crystal	system	method	result
pair of neutral Ar and Xe atoms in vacuum	lowest state found, a positive value means Xe is the positive end of the dipole	scalar-relativistic r²SCAN	electric dipole moment μ(r = 0.25 Å) 2.17 D; electric dipole moment μ(r = 0.3 Å) 1.00 D; electric dipole moment μ(r = 0.35 Å) -4.32 D; electric dipole moment μ(r = 0.4 Å) -4.58 D; electric dipole moment μ(r = 0.45 Å) -4.87 D; electric dipole moment μ(r = 0.5 Å) -4.37 D
gaseous Cu(SiH3)2Cp	-	ωB97X-D3(BJ)	magnitude of the dipole moment 0.07 D
gaseous Ir(Me-amd)(CO)	name: carbonyl(N,N'-dimethylacetamidinato)iridium	ωB97M-V without VV10//ωB97X-D3(BJ)	permanent electric dipole moment 4.59 D
an isolated pair of neutral Ti and V atoms	lowest electronic state found, positive if the V end is positive	scalar-relativistic r²SCAN	electric dipole moment μ(r = 1.1 Å) 0.14 D; electric dipole moment μ(r = 1.2 Å) -0.02 D; electric dipole moment μ(r = 1.3 Å) -0.17 D; electric dipole moment μ(r = 1.4 Å) -0.82 D; electric dipole moment μ(r = 1.5 Å) -0.80 D; electric dipole moment μ(r = 1.6 Å) -0.77 D
gaseous Cr(CO)5(NMe3)	-	PBE0-D3(BJ)	total dipole moment 5.81 D; HOMO level -6.39 eV; calculated frontier orbital energy gap 4.75 eV; zero-point vibrational correction 439.8 kJ mol⁻¹; molar entropy under standard conditions of pressure, 298 K 529 J/(mol K); harmonic ν̃ of the most intense IR band 2048 cm-1
pair of neutral Ca and Ti atoms in vacuum	lowest state found, a positive value means Ti is the positive end of the dipole	scalar-relativistic r²SCAN	electric dipole moment μ(r = 1.8 Å) -2.90 D; electric dipole moment μ(r = 2 Å) -2.15 D; electric dipole moment μ(r = 2.2 Å) -0.77 D; electric dipole moment μ(r = 2.4 Å) 0.22 D
gaseous [Ta(NMe2)5]2	-	PBE0-D3(BJ)	total dipole moment 1.18 D; HOMO level -5.43 eV; calculated frontier orbital energy gap 5.11 eV; zero-point vibrational correction 2157.1 kJ mol⁻¹; molar entropy under standard conditions of pressure, 298 K 1154 J/(mol K); harmonic ν̃ of the most intense IR band 991 cm-1
an isolated pair of neutral Re and Au atoms	lowest electronic state found, positive if the Au end is positive	scalar-relativistic r²SCAN	electric dipole moment μ(r = 1 Å) -1.11 D; electric dipole moment μ(r = 1.1 Å) -1.34 D; electric dipole moment μ(r = 1.2 Å) -0.15 D; electric dipole moment μ(r = 1.3 Å) -0.40 D; electric dipole moment μ(r = 1.4 Å) -0.62 D; electric dipole moment μ(r = 1.5 Å) -0.12 D
gaseous TaCl2(OH)3	-	PBE0-D3(BJ)	total dipole moment 2.41 D; HOMO level -8.65 eV; calculated frontier orbital energy gap 6.45 eV; zero-point vibrational correction 111.2 kJ mol⁻¹; molar entropy under standard conditions of pressure, 298 K 418 J/(mol K); harmonic ν̃ of the most intense IR band 3976 cm-1
gaseous SiH3(NiPr2)	-	PBE0-D3(BJ)	total dipole moment 1.33 D; HOMO level -6.21 eV; calculated frontier orbital energy gap 5.99 eV; zero-point vibrational correction 578.1 kJ mol⁻¹; molar entropy under standard conditions of pressure, 298 K 434 J/(mol K); harmonic ν̃ of the most intense IR band 972 cm-1
pair of neutral Co and Pd atoms in vacuum	lowest state found, a positive value means Pd is the positive end of the dipole	scalar-relativistic r²SCAN	electric dipole moment μ(r = 1.3 Å) -0.07 D; electric dipole moment μ(r = 1.4 Å) -0.29 D; electric dipole moment μ(r = 1.5 Å) -0.19 D; electric dipole moment μ(r = 1.6 Å) 0.00 D; electric dipole moment μ(r = 1.8 Å) 0.10 D; electric dipole moment μ(r = 2 Å) -0.01 D
gaseous ZnH(vinyl)	-	PBE0-D3(BJ)	total dipole moment 0.44 D; HOMO level -7.65 eV; calculated frontier orbital energy gap 6.77 eV; zero-point vibrational correction 125.5 kJ mol⁻¹; molar entropy under standard conditions of pressure, 298 K 286 J/(mol K); harmonic ν̃ of the most intense IR band 1959 cm-1